* bare monoclinic HfO2(-111), N atom (in C9H24HfN3; bonded to 2 C and Hf) of the adsorbed product of the step Hf(NEtMe)4 → Hf(NEtMe)3* + NEtMe*, coverage 0.76 per nm²: r2SCAN ΔSCF on r2SCAN+rVV10 geometries (remark: not checked against measurements; the product may have lower forms) XPS chemical shift of N 1s referenced to N bonded to 2 C and one Hf in TEMAHf vapor 0.15 eV, N 1s initial-state shift vs. N bonded to 2 C and Hf in TEMAHf vapor 1.11 eV, final-state component of ΔBE(N 1s) vs. N bound to 2 C and Hf in Hf(NEtMe)4(g) -0.96 eV